Formula  Symmetry  Method  Formation energy from the elements [eV per atom]
Cl5LuRb2  C2  DFT-PBE  -2.19
pyrochlore bismuth ruthenium oxide  -  DFT-r2SCAN  -1.23